At the PET-MAD-S 1.6 (machine-learned potential) level, Sn2Ge2AsS2Cl [Pm, no. 6] (remark: doubtful: it includes the strain energy of another functional's geometry) shows a ΔE_mix vs. Pm Sn4AsS2Cl and Pm Ge4AsS2Cl of -0.449 meV atom⁻¹.